Task: estimate the r2SCAN result for BaLa₅Al₂N₂ [P4/mmm, tetragonal].
Answer: formation energy -0.78 eV atom⁻¹

Task: estimate the rev-vdW-DF2 result for InOCl [Pmmn, orthorhombic].
Answer: formation energy -1.51 eV atom⁻¹